Computed values

Cs₃S₅ (space group P1, triclinic) / r2SCAN+rVV10 / magnetic moment: 0.0 μB per atom
SiO2: α-quartz with 1 O and 1 P added, and 1 Si removed, in charge state +1, structure 6255d0 / PBEsol / energy from the start: -0.02 eV
AsSeY (space group P4/nmm, tetragonal) / r2SCAN+rVV10 / calculated band gap: 0.0 eV
Co₂GaLa₂ (space group C2/c, monoclinic) / DFT (r2SCAN) / formation energy: -0.2 eV per atom
Li2BeO2 (space group I-42d), (101) surface / DFT (r2SCAN) / surface energy: 0.9 J/m²
Er₂PbRh₂ (space group Cmmm, orthorhombic), spin-restricted / DFT (r2SCAN) / formation energy: -0.8 eV per atom
H2N–Si–O–Si–OH dimers at +1.5% strain / DFT-PBE / strain and crowding energy: -0.34 eV per dimer
MgO₂Zn (space group C2/m, monoclinic) / DFT (r2SCAN) / formation energy: -2.3 eV per atom
chromium(II) chloride (CrCl₂) (space group C2/m, monoclinic) / HSE06+D3 / calculated band gap: 3.3 eV
(Zn, P)-codoped Si (N_Zn = 10^16.95 cm⁻³, N_P = 10^16.56 cm⁻³, T_growth = 1100 °C) / HSE (25% exact exchange in Si, 33% in Ge) defect energies with mass action / log10 of the holes per cm³: 16.47 / supersaturation: 0.271 eV
TiN-gated HfO₂/SiO₂ stack (t_HfO₂ = 1.8 nm, t_SiO₂ = 0.7 nm, Al ×1 and Ti ×1 in cap plane, VO ×3 in O plane, vacancy ×4 in contact plane) / DFT-PBEsol / work of separation: 9.36 J/m²
ScMo6S8 (space group R-3), (11-20) surface / DFT (r2SCAN) / work function: 5.3 eV